Compound  Space group  Case  Functional  Remark  Result
Sr3Ga4O9  P-1  Si on Ga's site, site 2i at 0.25 0.75 0.44  DD-RSH-CAM  -  (+/0) thermodynamic transition level above the valence band edge 6.70 eV; donor ionization energy (+/0) 0.06 eV
Cd2GeSiAs4  No. 82  P_Si  DD-RSH-CAM  -  (+/0) thermodynamic transition level above the valence band edge 1.09 eV; donor ionization energy (+/0) 0.00 eV
Ag2MgSnS4  No. 82  Mg_Sn  r2SCAN with HSE06 band edges  further charges may be stable  (-/2-) thermodynamic transition level above the valence band edge 1.18 eV; (-/2-) thermodynamic transition level below the conduction band edge 0.74 eV
NdBi2O4I  No. 123  Pb_Bi  DD-RSH-CAM  4f levels left out  (+/0) thermodynamic transition level above the valence band edge 0.09 eV; donor ionization energy (+/0) 2.37 eV; acceptor ionization energy (0/-) 0.30 eV; (0/-) thermodynamic transition level below the conduction band edge 2.15 eV